We ran DFT-r2SCAN on the neutral v(Pt) defect in Nb₂PtGa₃ (space group P6₃/mmc, no. 194) (36-atom cell) and found that its DOS within ~0.4 eV of EF is 0.384 states/eV per atom.
When the neutral Ru(Nb) defect (next to 4 Nb and 4 Ru) in Nb₃Ru (space group P4/mmm, no. 123) (32-atom cell) is calculated with DFT-HSE06, the DOS within ~0.4 eV of EF is 0.512 states/eV per atom.
When the Ag(Cu) defect in TiNi₄Cu (space group F4̄3m, no. 216) (1 in 4) is calculated with DFT-HSE06, the DOS within ~0.4 eV of EF is 0.433 states/eV per atom.
We ran optB86b-vdW on titanium trialuminide (TiAl₃) (space group I4/mmm, no. 139) and found that its DOS within ~0.4 eV of EF is 0.388 states/eV per atom.
When FeIr₆Pt (space group P4/mmm, no. 123) is calculated with DFT-PBEsol, the DOS within ~0.4 eV of EF is 1.165 states/eV per atom, the electron spin polarization in an energy window around EF is 14.37 % and the largest single-site spin moment (m_max) is 2.063 Bohr magnetons.
When the neutral Cu(Al) defect (site 1 of 5) in TiCuAl₅ (space group R3m, no. 160) (28-atom cell) is calculated with DFT-HSE06, the DOS within ~0.4 eV of EF is 0.429 states/eV per atom.
We ran DFT-PBEsol on Sc₁₀As₃Se₃ (space group P6̄2m, no. 189) and found that its DOS within ~0.4 eV of EF is 0.696 states/eV per atom.
When the I(Te) defect (6-fold site) in a sheet of Bi₃Te₄ (6.25% I) is calculated with DFT-PBEsol, the DOS within ~0.4 eV of EF is 0.457 states/eV per atom.